DFT results

PET-OMAD-S (machine-learned potential) predicts that rhombohedral SrTiSb2 (R-3m, no. 166) has a bulk modulus B of 55 GPa. r²SCAN predicts that Mg(i)^× in orthorhombic Mg5Zn2In (Fmmm, no. 69) (cell size N_atoms = 32) (remark: doubtful: the cell, or its vacuum, may be too small for this result) has a maximum displacement of a host atom from its unrelaxed position of 1.639 angstrom.